Computed values

Formula & Theory & Most stable charge with Fermi level in mid gap [e] \\
\hline
in-plane S divacancy in free-standing monolayer 2H-MoS$_{2}$ & rev-vdW-DF2 & 0.00 \\